DFT results

Calculations on a titanium-on-zirconium substitution (TiZr) in CdI2-type ZrTe₂ (1 in every 9 substituted) with OFR2 yield a density of states within about 0.4 eV of the Fermi level of 0.312 states/eV per atom. With rev-vdW-DF2, we obtain for Ca₂Pt₄Ga₃Al in P4̄m2 a density of states within about 0.4 eV of the Fermi level of 0.415 states/eV per atom.